Simulation summary

We ran PBEsol ΔSCF on r2SCAN geometries on F on O's site next to a vacancy of O in wurtzite BeO (P63mc) (charge +1, atom: Be with 2 O at 1.60 Å and 1 F at 2.09 Å, 1.4 Å from the defect) (remark: such values missed their lab check, which had only other elements) and found that its Be 1s core-level shift (CLS) referenced to the ideal bulk crystal is 0.71 eV.